First-principles data

Calculations on the (001) facet of vanadium tetraphosphide (space group C2/m) (film 19.5 angstroms in thickness) with r2SCAN+rVV10 yield an electron work function of 5.42 eV.